| Crystal | Space group | System | Method | Remark | Result |
|---|---|---|---|---|---|
| Ta2FeOsAl2 | C2/m | - | r²SCAN | - | elastic shear modulus 120 GPa; E-modulus 303 GPa |
| BiMnO5 | C2/c | - | HSE06 | - | theoretical VBM–CBM gap 1.4 eV |
| Li11Ga4C24 | P-3m1 | - | r2SCAN+rVV10 | - | density of states at the Fermi energy 0.16 per eV per atom |
| AuTi2(PO4)3 | R-3c | - | HSE06 | - | theoretical lowest direct bandgap 3.33 eV; calculated density 4.12 g/cc |
| ordered K0.5Na2.5As | Immm | - | r2SCAN+rVV10 | - | total magnetic moment per atom 0.0 μB/atom |
| ScHfAsP | P63/mmc | - | r2SCAN+rVV10 | - | elastic shear modulus 76 GPa; E-modulus 187 GPa |
| Pt5GaAs | P4/mmm | - | r²SCAN | - | total magnetic moment per atom 0.0 μB/atom |
| Cr2Sn3O8(P2O7)2 | P-1 | - | HSE06 | - | theoretical lowest direct bandgap 4.01 eV; theoretical electronic band gap Eg with SOC included 3.83 eV |
| BiAsO3 | P2/c | (101)-oriented surface | r²SCAN | - | surface energy γ 0.1 J m⁻² |
| NdZnAsO | P4/nmm | - | the study of doping limits (r2SCAN, against HSE06's band edges) | - | p-type dopability limit above the valence band edge -0.80 eV; n-type pinning energy below the CBM 0.54 eV |
| ZnTa27WSi8N40 | R3m | - | r²SCAN | - | calculated density 11.81 g/cc; formation energy with respect to competing phases 59 meV per atom; cohesive energy per atom 7.13 eV/atom; density of states at the Fermi energy 0.05 per eV per atom |
| BaSc2Se4 | Pnma | neutral v_Se, Se-rich | r²SCAN | - | E_f 4.0 eV |
| Ni3RhAs4Se4 | P1 | - | r²SCAN | - | enthalpy of formation -0.4 eV/atom |
| Na2Zn7Sn2As8 | P-4m2 | - | r2SCANh | - | total magnetic moment per atom 0.0 μB/atom |
| MgWN2 | R3m | H_i | r2SCAN, against HSE06's band edges | - | EC − ED 0.58 eV; ionisation energy of the defect's deepest level with respect to the closer band edge 0.58 eV; acceptor transition level relative to the valence band maximum 1.11 eV; formation energy of H_i⁺ at the VBM 2.66 eV |
| CaSnF6 | P-31c | (10-10)-oriented surface, against: Si | band alignment (HSE06, as a correction to r2SCAN+rVV10) | about 0.8 eV less on a face of like energy | VBO relative to Si (HSE06, lowest-energy facet, positive for a VBM below that of Si) 6.90 eV |